- BiGaIr2S6 in P21/m, monoclinic, bismuth monovacancy, at the chemical potential limit most favorable to the defect: r2SCAN with HSE06 band edges (remark: further charges may be stable) defect formation energy ΔHD,q (q = +1, EF = EV) 1.80 eV, defect formation energy ΔHD,q (q = -1, EF = EV) 2.13 eV, defect formation energy ΔHD,q (q = -3, EF = EV) 3.41 eV
- Ni4O5Zn(101) slab in C2/m, monoclinic, terminated by Ni4O5Zn over Ni4O5Zn: r2SCAN+U surface energy σ 1.1 J/m2
- Tb6IrBr10 in P-1, (201) surface, ending in TbBr3 (out of Tb6IrBr10) over Tb5IrBr7 (out of Tb6IrBr10) and Tb6IrBr10: r2SCAN+rVV10 outward displacement of the outermost Tb atoms relative to the slab centre -0.01 Å, outward displacement of the outermost Br atoms relative to the slab centre 0.01 Å
- Al9Ni3Y(0001) slab in R32, rhombohedral, terminated by half a layer of Al over 3 Al and 3 Ni: r2SCAN directionally averaged tensile surface stress -0.4 N/m
- CdSeTe4Zn4 in Imm2, orthorhombic, nitrogen dopant on a tellurium site, 4d (0, 0.3, 0.28), growth limit minimizing the defect's ΔHf: r2SCAN+rVV10 with HSE06 band edges defect formation energy ΔHD,q (q = 0, EF = EV) 2.79 eV, defect formation energy ΔHD,q (q = -1, EF = EV) 2.84 eV
- Ti4O5 in I4/m: r2SCAN net magnetic moment μ 0.0 μB per atom
- IGZO in R3m, rhombohedral, zirconium dopant on an indium site: DD-RSH-CAM (remark: further charges may be stable) E(+/0) - E_VBM 4.44 eV, E_CBM - E(+/0) 0.03 eV
- 2H-WSe2 in P63/mmc, Ta on W's site: r2SCAN+rVV10 with HSE06 band edges E(0/−) - E_VBM 0.09 eV, E_CBM - E(0/−) 1.41 eV